Computed values

[OFR2] TaPt3Se8 (P-3m1), neutral Se vacancy (site 2 of 4), 36-atom cell: DOS within ~0.4 eV of E_F = 0.330 states/eV per atom
[GGA-PBEsol] SnSi5CGe5 (Pmm2), V_Si^{0} (site 1 of 5), 48-atom simulation cell: DOS within ~0.4 eV of E_F = 0.221 states/eV per atom
[HSE12s] Y2IrPdC (P4/mmm), Lu_Y, 1 of 12 replaced: DOS within ~0.4 eV of E_F = 0.343 states/eV per atom
[r2SCAN+rVV10] Pt4S5Te3 (Pm), neutral S vacancy (site 5 of 5), 24-atom cell: DOS within ~0.4 eV of E_F = 0.289 states/eV per atom